First-principles data

Calculations on randomly placed Ga atoms on Mo sites in Mo [Im-3m] (3.0 per 100 lattice sites) with PBEsol yield a typical spacing from one gallium atom to the closest other gallium atom of 5.30 Å, a typical dNN(Ga→Mo) of 2.72 Å and a typical spacing from one molybdenum atom to the closest other molybdenum atom of 2.68 Å.